| formula | case | functional | result |
|---|---|---|---|
| Re cluster with 5 atoms on W(110) | most stable horizontal arrangement | r2SCAN+rVV10 | shortest Re-Re bond length in the cluster 2.49 Å; d_min to surface W 2.40 Å; sum of the Bader charges of the cluster atoms -1.92 e; net Hirshfeld spin moment of the cluster 0.0 μ_B; cluster/support interaction energy with the isolated cluster kept at its adsorbed geometry (positive for attraction) 23.25 eV |
| Re_2 cluster on the clean α-Al2O3(0001) surface | lowest in energy among the heaped or upright isomers | r2SCAN+rVV10 | shortest Re-Re bond length in the cluster 2.16 Å; d_min to surface O 2.16 Å; sum of the Bader charges of the cluster atoms 0.15 e; net Hirshfeld spin moment of the cluster 1.8 μ_B; cluster/support interaction energy with the isolated cluster kept at its adsorbed geometry (positive for attraction) 3.52 eV |